First-principles data

| Crystal | Symmetry | Case | Method | Volume [Å³/atom] |
|---|---|---|---|---|
| B2NP | Pmc21 | - | LDA | 8.4 |
| ordered In0.6Ga0.4P0.8As0.2 | #44 | - | GGA-PBEsol | 23.7 |
| TaZrC | P3m1 | - | PET-OMAD-S (machine-learned potential) | 15.0 |
| niobium boride (NbB2) | #194 | - | GGA-PBEsol | 9.7 |
| SiN2 | Pa-3 | -2% uniaxial strain along [111] | N12 | 7.0 |
| W5Ag | Cmmm | -2% biaxial strain in the (001) plane | EAM (force field) | 16.0 |
| intermetallic Ti4Cd | #69 | - | r²SCAN+SOC | 17.8 |
| intermetallic Ta2RhAu3 | #6 | - | PET-OMat-S (machine-learned potential) | 17.0 |